Computed values

Calculations on the ZrS2/Ga2Se3 heterobilayer with polar α-In2Se3-type Ga2Se3 (1×1 on 1×1 cells, the polar layer strained to fit) with r2SCAN+rVV10 (remark: not checked against measurements) yield a biaxial strain of the α-In2Se3-type Ga2Se3 layer of -2.64 % and an isotropic in-plane strain imposed on the ZrS2 layer of 0.00 %.

Calculations on monolayer ZrSe2 on a polar monolayer of α-In2Se3-type Ga2Se3 (1×1 on 1×1 cells, the polar layer strained to fit) with r2SCAN+rVV10 (remark: not checked against measurements) yield a biaxial strain of the α-In2Se3-type Ga2Se3 layer of 0.40 % and an isotropic in-plane strain imposed on the ZrSe2 layer of 0.00 %.